Computed values

Q: What does DFT (PBEsol) give for ScZrGa$_2$Ge$_2$ (#5)?
A: The electronic density of states near the Fermi level (within about 0.4 eV) is 0.415 states/eV per atom.

Q: What does DFT (PBEsol) give for ordered Mg$_{0.5}$Zn$_{0.5}$O (#156) ((0001) biaxial strain, ε$_∥$ = -1.5%)?
A: The a is 3.218 Å and the unit-cell parameter c is 5.213 Å.

Task: estimate the AM05 result for a (110) film of LiPd2Sn (about 9 Å thick).
Answer: electron work function 4.1 eV

Q: What does DFT-LDA give for Ti3MoW2Se12 (P-62m) (remark: doubtful: it includes the strain energy of another functional's geometry)?
A: The TiMoSe$_4$–TiWSe$_4$ mixing energy (P$\bar{6}$m2 endmembers as reference) is -0.540 meV/atom.

Task: estimate the DFT (PBE) result for a (11$\bar{2}$0)-oriented rhombohedral Al$_4$C$_3$ surface (film thickness 5.0 Å).
Answer: average nearest-neighbor distance ⟨d$_{NN}$⟩ 1.959 Å, slab thickness between the outermost nuclei 3.539 Å and separation of the closest pair of atoms 1.931 Å

Q: What does r2SCAN meta-GGA give for WMoTe4 (Cm)?
A: The harmonic average of the effective mass of holes over crystal directions is 1.296 m_0.

Q: What does HSE06@PBE give for the (100) surface of HfO2 (P42/nmc) (7.2 Å film)?
A: The computed band gap E$_g$ is 5.6 eV.
Experimentally, bulk HfO2 (phase not stated) has a band gap of 5.8 eV (approximate value).

Task: estimate the r2SCAN meta-GGA result for a neutral Cs vacancy (V$_{Cs}$) in CsAgF$_3$ (#140) (30-atom supercell).
Answer: mean outward NN displacement Δr around the defect 0.029 Å and largest displacement of a host atom 0.099 Å

Q: What does r2SCAN meta-GGA give for a (001)-oriented rock-salt CaSe surface (film thickness 8.8 Å)?
A: The VBM depth below vacuum is 5.0 eV.

Q: What does DFT (PBEsol) give for ordered Sb$_2$Se$_{1.5}$Te$_{1.5}$ (#2)?
A: The ΔH$_f$ is -0.2 eV atom⁻¹.

Task: estimate the r2SCAN+SOC result for an As substitutional on S (As$_{S}$) in PaSO (#216) (substitution level 1/8).
Answer: electronic density of states near the Fermi level (within about 0.4 eV) 1.125 states/eV per atom

Task: estimate the rev-vdW-DF2 result for a N substitutional on C (N$_{C}$) (next to 2 Hf and 4 Ta) in HfTaC$_2$ (#123) (x_N = 6.25%).
Answer: electronic density of states near the Fermi level (within about 0.4 eV) 0.244 states/eV per atom

Q: What does vdW-DF-cx give for a two-dimensional (2D) nanosheet of ordered W$_{0.5}$Mo$_{0.5}$S$_{0.5}$Te$_{1.5}$ (#8) (3-layer) (remark: doubtful)?
A: The VBM depth below vacuum is 5.2 eV.

Q: What does DFT-LDA give for a neutral Zr-on-Hf antisite (Zr$_{Hf}$) (next to 5 S and 1 Se) in ordered Hf$_{0.75}$Zr$_{0.25}$S$_{1.25}$Se$_{0.75}$ (#8) (pure-element reservoirs, 24-atom supercell) (remark: doubtful: it includes the strain energy of another functional's geometry)?
A: The formation energy is 0.0 eV.

Q: What does DFT (PBEsol) give for P substituting for N (site 3 of 3) in Ti6CN5 (P2/m) (20% P)?
A: The a is 5.349 Å, the lattice parameter b is 3.051 Å, the unit-cell parameter c is 7.575 Å, the ⟨d⟩ from the doped site to its 6 NNs is 2.349 Å and the lattice volume change on a per-atom basis is 9.715 %.

Task: estimate the PBE+D3(BJ) result for an As substitutional on S (As$_{S}$) in ordered HfS$_{0.5}$Se$_{0.5}$Te (#8) (substitution level 1/6).
Answer: a 14.19 Å, lattice parameter b 3.739 Å, unit-cell parameter c 6.540 Å, ⟨d⟩ from the doped site to its 3 NNs 2.630 Å and lattice volume change on a per-atom basis -0.265 %

Q: What does r2SCAN meta-GGA give for a neutral Cs vacancy (V_Cs) in vacancy-ordered double perovskite Cs2PtCl6 (No. 225) (36-atom supercell) (remark: doubtful: the moment doesn't fit the electron count, so bands are partly filled on this k-mesh)?
A: The net spin magnetic moment per cell is 0.866 μB and the largest local magnetic moment (spin contribution) is 0.076 μB.

Task: estimate the HSE06@PBE result for Bi2Sb2Se3Te3 (Cm).
Answer: computed band gap E$_g$ 1.1 eV

Task: estimate the PBE+D3(BJ) result for a sheet of 1T-SnSe2 (P-3m1) (2 layers).
Answer: average nearest-neighbor distance ⟨d$_{NN}$⟩ 2.729 Å, height difference Δz between the highest and lowest atoms 9.191 Å and average layer spacing d$_{avg}$ 5.999 Å

Task: estimate the DFT (PBEsol) result for a two-dimensional (2D) nanosheet of PdTa$_2$S$_4$Se$_2$ (remark: doubtful).
Answer: electron work function 5.4 eV

Task: estimate the DFT (PBE) result for a Fe substitutional on Co (Fe$_{Co}$) (site 2 of 2) in Co$_3$Ni$_2$Si$_{10}$ (#12) (substitution level 1/6).
Answer: a 6.586 Å, lattice parameter b 19.08 Å, unit-cell parameter c 3.789 Å, ⟨d⟩ from the doped site to its 8 NNs 2.315 Å and lattice volume change on a per-atom basis 0.209 %

Task: estimate the DFT-LDA result for a (11$\bar{2}$0)-oriented ordered In$_{0.5}$Al$_{0.5}$Sb surface (#160) (film thickness 6.7 Å).
Answer: VBM depth below vacuum 5.0 eV

Task: estimate the DFT (PBE) result for a (11$\bar{2}$0)-oriented ordered Sn$_{0.25}$Si$_{0.75}$ surface (#156) (4.1 Å film with H-terminated surfaces).
Answer: VBM depth below vacuum 5.5 eV

Q: What does PBE+D3(BJ) give for a two-dimensional (2D) nanosheet of PdTa$_2$N$_3$Br$_3$ (#8) (1L) (remark: doubtful)?
A: The electron affinity χ is 5.2 eV.

Q: What does DFT (PBEsol) give for a Ge substitutional on As (Ge$_{As}$) (site 1 of 2) in ordered AlP$_{0.25}$As$_{0.5}$Sb$_{0.25}$ (#6) (x_Ge = 12.5%)?
A: The computed largest E$_g$ near the Fermi energy is 0.784 eV and the computed energy gap between occupied and unoccupied states is 0.000 eV.

Task: estimate the HSE06 hybrid DFT result for P substituting for O (site 3 of 8) in CdZn3O4 (P3m1) (1 in 24) (remark: doubtful: the step to a band edge, which was taken from another method's bands, may not hold here).
Answer: computed energy gap between occupied and unoccupied states 0.000 eV

Task: estimate the SevenNet-0 (machine-learned potential) result for a neutral S vacancy (V$_{S}$) (4-fold site) in hexagonal CuS (36-site supercell, μ_S at the S-rich limit).
Answer: formation energy 1.1 eV

Task: estimate the HSE06@PBE result for a neutral O vacancy (V$_{O}$) (6-fold site) in ordered Rb$_{0.5}$Na$_{0.5}$HO (#6) (36-atom supercell).
Answer: computed largest E$_g$ near the Fermi energy 3.549 eV and computed energy gap between occupied and unoccupied states 3.549 eV

Task: estimate the HSE03 result for a sheet of PbGeBr2I2 (P2/m) (1 layer).
Answer: VBM depth below vacuum 6.8 eV

Q: What does r2SCAN meta-GGA give for a Hg substitutional on Al (Hg$_{Al}$) (site 2 of 2) in ordered In$_{0.125}$Ga$_{0.25}$Al$_{0.625}$N (#111) (substitution level 1/10) (remark: doubtful: it includes the strain energy of another functional's geometry)?
A: The substitution energy is 7.6 eV.

Q: What does r2SCAN meta-GGA give for beta-LiAsSe$_2$?
A: The ΔH$_f$ is -0.6 eV atom⁻¹.

Task: estimate the DFT-LDA result for GeBi$_2$Te$_4$ (#166).
Answer: computed smallest direct gap 0.475 eV
Measurements on it find a band gap of 0.2 eV (0 K).